First-principles data

According to PBE+D3, the AlInN₂(11-20) surface (space group P3m1) (t_film = 5.0 Å) has an ionization potential of 5.1 eV.
According to HSE06, the Cl₂LiNa(110) surface (space group P4/mmm) (t_film = 10.7 Å) has an ionization potential of 7.7 eV.
According to HSE06, the MgN₂Zr(11-20) surface (space group R-3m) (t_film = 8.0 Å) has an ionization potential of 4.4 eV.
According to LDA, the Bi₃S₂SbTe₄(010) surface (space group Cm) (t_film = 6.3 Å) has an ionization potential of 5.1 eV.